{"formula": "rutile TiO2", "sg": "P42/mnm", "case": "+1.5% biaxial strain in the (100) plane", "xc": "GFN1-xTB (tight binding)", "remark": "without LO-TO splitting", "highest-frequency Γ mode without LO–TO splitting [cm-1]": 656, "experimental value": "unstrained TiO2 (rutile, P42/mnm): highest zone-centre phonon = 826 cm⁻¹ (B2g, highest Raman-active mode)"}
{"formula": "ThSb₂", "sg": "P4/nmm, #129", "case": "-0.75% isotropic strain within the (110) plane", "xc": "PET-OMat-S (machine-learned potential)", "remark": "without LO-TO splitting", "highest-frequency Γ mode without LO–TO splitting [cm-1]": 142}